Calculated properties

At the r²SCAN+rVV10 level, the etch step (*NH)Si(CH3)3 + H2O(g) → *NH2 + Si(CH3)3(OH)(g) (H2O breaking the last Si-N back bond) on (101) surface of α-cristobalite SiO2 with a single-silanol density of 4.9 nm⁻² (A_cell = 1.63 nm²) (remark: not checked against measurements; a better way to the gas may need less) shows an E_des of the gaseous product of 0.67 eV.
At the HSE06-D3(BJ)//r²SCAN+rVV10 with a ωB97M-V cluster correction level, the reaction N-H* + AlH3(NEtMe2) → N-AlH2(NEtMe2)* + H2 (first ligand exchange) on β-Si3N4(0001) with 6.0 NH2 and 6.0 NH per nm² (1.50 nm² cell) (remark: not checked against measurements; includes a rearrangement after desorption) shows an energy required to desorb the gaseous product of -0.23 eV.